- hydroxylated (101) surface of α-cristobalite SiO2, 4.9 OH nm⁻², all single silanols, reaction O-Ga(NMe2)2* + H → O-Ga(NMe2)(NMeCH2)* + H2 (hydrogen abstraction by a radical; following O-H* + Ga(NMe2)3 → O-Ga(NMe2)2* + HNMe2; the grafted Ga is bonded to one O and one OH of the surface), 1.63 nm² cell: ωB97M-V//r2SCAN+rVV10 (remark: not checked against measurements) adsorption energy before reaction (negative if bound) 0.15 eV, energy of reaction between isolated reactants and isolated products -0.57 eV, best-site reaction energy including product desorption, from separated reactants to separated products (best of the sites found) -0.66 eV, energy of the adsorbed products relative to the separated reactants, before desorption -0.50 eV